When the reaction PH3(g) + CH3* → PH2* + CH4(g) (exchange with a surface group; the molecule's H atom bonds to the surface group's C atom, and the rest of the molecule stays on the surface) at a surface Ga atom on (110)-oriented GaP surface, otherwise free of adsorbates (one P neighbour carrying H, 1.25 nm² slab cell) is calculated with r2SCAN+rVV10 (remark: charges from the smooth valence density), the Bader charge of the reacting Ga atom at the transition state is 0.97 e, the Bader charge of the reacting C atom at the transition state is -0.48 e, the Bader charge of the reacting P atom at the transition state is 0.70 e and the Bader charge of the reacting H atom at the transition state is 0.21 e.